DFT results

Task: estimate the r²SCAN result for RuPdGa₂ (No. 123).
Answer: bare plasma frequency ωpl 5.32 eV, rms Fermi velocity ⟨v_F²⟩^(1/2) 6.78 ×10⁵ m/s, bulk resistivity × electron mean free path 13.8 ×10⁻¹⁶ Ω m², lowest Drude plasma frequency 5.18 eV, ħω_p (max) 5.39 eV and electrical resistivity times electron mean free path (ρ·λ) for transport along the best axis 13.7 ×10⁻¹⁶ Ω m²